Computed values

When CaLa2CoBi (Imma, no. 74) (-1% biaxial strain in the (001) plane) is calculated with SevenNet-l3i5 (machine-learned potential), the mean atomic volume is 31.1 Å3/atom.